[r2SCAN-D4//PBE0-D3(BJ)] the gas-phase reaction Os(CO)5 → Os(CO)4 + CO (remark: this method missed its lab check): bond dissociation enthalpy at 298 K = 174.5 kJ/mol